We ran HSE06 on the Pt_Si-C_i complex in Si-I (charge -1, spin 1/2, about Cs symmetry, nucleus: Si with 4 Si at 2.33 to 2.37 Å, 3.29 Å from the atom with the most spin, mean of 2 alike) (remark: the isotropic part lacks core polarization) and found that its ²⁹Si A-tensor principal component of least magnitude is -46.3 MHz, its ²⁹Si A-tensor principal component of second-largest magnitude is -46.8 MHz and its ²⁹Si A-tensor eigenvalue of greatest magnitude is -62.4 MHz.